Calculations on a freestanding 0.84-nm-thick (001)-oriented thin film of NiSi in Pnma (12 atomic layers, both faces Si-terminated and cut 0.59 Å above the next Ni layer) with PBEsol on rescaled r²SCAN geometries (remark: not checked against measurements) yield a per-atom excess energy E_exc vs. bulk (0 K) of 0.383 eV per atom and an excess energy per unit nominal surface area at 0 K of 2.17 J/m².
With RPBE on rescaled r²SCAN geometries, we obtain for a free-standing 1.26 nm diameter [100] nanowire of Mo in Im-3m (25 atoms per repeat) (remark: not checked against measurements) a per-atom excess energy E_exc vs. bulk (0 K) of 0.889 eV per atom and an excess energy per unit nominal surface area at 0 K of 2.82 J/m².
Calculations on a free-standing 3.1 nm thick (100) film of CoSi2 in Fm-3m (23 atomic layers, both faces Si-terminated) with RPBE on rescaled r²SCAN geometries (remark: not checked against measurements) yield an E − E_bulk per atom (0 K, μ of excess atoms set to that of diamond-cubic Si) of 0.083 eV per atom and a nominal-area surface energy γ (0 K, excess atoms at the chemical potential of bulk Si in the diamond structure) of 1.60 J/m².
With DFT (r2SCAN), we obtain for a freestanding 0.49-nm-thick (100)-oriented thin film of Ni2Si in Pnma (12 atomic layers, both faces Ni-terminated and cut 0.63 Å above the next Ni layer) (remark: not checked against measurements) a per-atom excess energy E_exc vs. bulk (0 K) of 0.528 eV per atom and an excess energy per unit nominal surface area at 0 K of 1.96 J/m².
With PBEsol on rescaled r²SCAN geometries, we obtain for a freestanding 0.44-nm-thick (110)-oriented thin film of Au in Fm-3m (3 atomic layers) (remark: not checked against measurements) a per-atom excess energy E_exc vs. bulk (0 K) of 0.630 eV per atom and an excess energy per unit nominal surface area at 0 K of 1.28 J/m².
With DFT (r2SCAN), we obtain for a freestanding 1.79-nm-thick (100)-oriented thin film of NiSi2 in Fm-3m (13 atomic layers, both faces Si-terminated) (remark: not checked against measurements) an E − E_bulk per atom (0 K, μ of excess atoms set to that of diamond-cubic Si) of 0.151 eV per atom and a nominal-area surface energy γ (0 K, excess atoms at the chemical potential of bulk Si in the diamond structure) of 1.67 J/m².
With r²SCAN on rescaled PBEsol geometries, we obtain for an unsupported nanowire of diameter 0.61 nm with its axis along [110], made of Co in Fm-3m (7 atoms per repeat) (remark: not checked against measurements) a per-atom excess energy E_exc vs. bulk (0 K) of 1.214 eV per atom and an excess energy per unit nominal surface area at 0 K of 2.80 J/m².
With PBEsol on rescaled r²SCAN geometries, we obtain for a free-standing 1.24 nm thick (010) film of TiSi2 in Fddd (with a the shortest axis and c the longest, 18 atomic layers, both faces Si-terminated and cut 0.72 Å above the next Ti layer) (remark: not checked against measurements) a per-atom excess energy E_exc vs. bulk (0 K) of 0.304 eV per atom and an excess energy per unit nominal surface area at 0 K of 2.17 J/m².
With PBEsol on rescaled r²SCAN geometries, we obtain for a freestanding 0.23-nm-thick (10-10)-oriented thin film of Ru in P63/mmc (2 atomic layers, both faces Ru-terminated and cut 0.78 Å above the next layer) (remark: not checked against measurements; the relaxation wasn't fully converged) a per-atom excess energy E_exc vs. bulk (0 K) of 2.399 eV per atom and an excess energy per unit nominal surface area at 0 K of 3.37 J/m².
With RPBE on rescaled r²SCAN geometries, we obtain for an unsupported nanowire of diameter 0.78 nm with its axis along [001], made of TiAl in P4/mmm (indices of the four-atom cell, 12 atoms per repeat, as Al6Ti6) (remark: not checked against measurements) a per-atom excess energy E_exc vs. bulk (0 K) of 0.996 eV per atom and an excess energy per unit nominal surface area at 0 K of 1.89 J/m².
With DFT (r2SCAN), we obtain for an unsupported nanowire of diameter 0.95 nm with its axis along [110], made of CuAl2 in I4/mcm (42 atoms per repeat, as Al28Cu14) (remark: not checked against measurements) a per-atom excess energy E_exc vs. bulk (0 K) of 0.525 eV per atom and an excess energy per unit nominal surface area at 0 K of 1.39 J/m².
Calculations on a freestanding 0.69-nm-thick (100)-oriented thin film of ZrN in Fm-3m (3 atomic layers) with PBEsol on rescaled r²SCAN geometries (remark: not checked against measurements) yield a per-atom excess energy E_exc vs. bulk (0 K) of 0.343 eV per atom and an excess energy per unit nominal surface area at 0 K of 1.59 J/m².